{"compound": "the second intermediate in the aqueous cleavage of the W-O bond of WO2(OH)-OWO2OH (a cluster model of WO3) by H3PO4", "system": "no further explicit waters, etchant at 1 mol/L, a path on which the metal first binds the new group; at this point: with the bond whole and a new group other than water on the metal", "method": "ωB97M-V/SMD//B3LYP-D4", "W-O Wiberg bond order (bond to the leaving group)": 0.73, "intrinsic atomic orbital charge on the central W [e]": 2.05, "intrinsic atomic orbital charge on the leaving O [e]": -0.77}
{"compound": "first saddle point on the reaction path for W–O bond rupture by HF in water-solvated WO2(OH)-OWO2OH (cluster model for WO3)", "system": "2 further explicit waters, etchant at 1 mol/L, a path on which the metal first binds the new group; at this point: W-F forms and H transfer", "method": "ωB97M-V/SMD//B3LYP-D4", "W-O Wiberg bond order (bond to the leaving group)": 0.84, "intrinsic atomic orbital charge on the central W [e]": 2.11, "intrinsic atomic orbital charge on the leaving O [e]": -0.82, "W-F Wiberg bond order (forming bond)": 0.16}